With HSE06 hybrid DFT, we obtain for an O vacancy near the interface of monoclinic-phase ZrO2(001) on an amorphous SiO2 layer (distance to interface 1 = 4.9 Å, in a-SiO2, Si coordination number 2) (remark: one site in one model; a metastable level; this method missed its lab check) a vertical level above valence band of monoclinic ZrO2 (charge +2 to +1) of 4.58 eV, a relaxation energy after the vertical transition (charge +2 to +1) of 2.57 eV and a mass-weighted displacement ΔQ between the charge states (+2/+1) of 10.0 amu^½ Å.